First-principles data

Q: What does transition-state theory on r2SCAN+rVV10 give for the reaction EtSH → SEt* + H* (by S-H scission; EtSH = ethanethiol) on bare Mo(110) slab (1.12 nm² cell, gas at 10 Pa) (remark: this method missed its lab check on sticking probabilities; with estimated vibrations)?
A: The base-10 logarithm of the per-site net rate in s⁻¹ at 150 °C, assuming no competing reactions is 4.5, the base-10 logarithm of the per-site net rate in s⁻¹ at 250 °C, assuming no competing reactions is 4.5, the base-10 logarithm of the per-site net rate in s⁻¹ at 350 °C, assuming no competing reactions is 4.4 and the base-10 logarithm of the per-site net rate in s⁻¹ at 450 °C, assuming no competing reactions is 4.4.